Calculated properties

DFT-PBEsol gives perovskite SrTiO3:Ca,Hf (4 Ca_Sr + 4 Hf_Ti per 8 f.u.) (quasi-random site occupation (one cell), zero-stress geometry) (remark: not checked against measurements; the perovskite cell's tilts and polarity may come from its cation order) a total energy relative to the perovskite end members (0.5 SrTiO3 + 0.5 CaHfO3) of 135.1 meV per formula unit.